Calculations on orthorhombic MoNi₃Cu₂Pd₂ [Pmm2] (1/1 SL) with r²SCAN yield an average volume per atom of 12.5 Å^3/atom. With PET-OMat-S (machine-learned potential), we obtain for orthorhombic Cu₄SnGeS₂Te₄ [Pmn2₁] (2/2 SL) an average volume per atom of 25.3 Å^3/atom.